DFT results

ωB97M-V//ωB97X-D3(BJ) run on gaseous TaS, name: tantalum monosulfide (remark: a ground state's spin is unsure) finished: Ta 6s share of the orbital emptied by vertical ionization = 76 %, Ta 5d share of the orbital emptied by vertical ionization = 20 %, root-mean-square radius of the orbital emptied by vertical ionization = 1.8 Å